Calculated properties

With DD-PBE0 on HSE06 geometries, we obtain for the Si_Ga–V_Ga center in ZB GaAs (charge 0, spin 1, about C1 symmetry, nucleus: As with 3 Ga at 2.43 to 2.46 Å, 3.66 Å from the atom with the most spin) (remark: the ground state is unsure; rough, as it's sensitive to the k-mesh) a ⁷⁵As nuclear quadrupole coupling constant of -37.3 MHz.